Task: estimate the DFT (LDA) result for Sr5Ca intermetallic (space group #189).
Answer: formation energy per atom 0.01 eV per atom

Task: estimate the r²SCAN+rVV10 result for Mg3IrGa3Ge2 (space group P-62m) (remark: doubtful: it includes the strain energy of another functional's geometry).
Answer: formation energy per atom -0.33 eV per atom

Task: estimate the hybrid DFT (HSE06) result for MgCd3Ti4N8 (magnesium cadmium titanium nitride) (space group #1).
Answer: formation energy per atom -0.95 eV per atom

Task: estimate the PET-OMat-S (machine-learned potential) result for Sc4Pd2NiZn intermetallic (space group #166).
Answer: formation energy per atom -0.65 eV per atom